| Formula | Symmetry | Method | Result |
|---|---|---|---|
| HoAuPb | F-43m | r²SCAN | electrons per atom (filled shells, Pb 6p) 3.1; band centre from the Fermi level (filled shells, Pb 6p) -2.76 eV |
| BaYMg17 | #160 | r²SCAN | mean Bader charge (Ba) 1.02 e; mean Bader charge (Y) 1.32 e |